BaSrZrTiO₆ (Pmmm), at a pressure of 6 GPa / PET-OMat-S (machine-learned potential) / volume: 13.3 Å^3/atom